Simulation summary

Crystal  Space group  Method  Volume [Å^3/atom]
triclinic AuLi2PS4  #1  DFT (r2SCAN)  20.3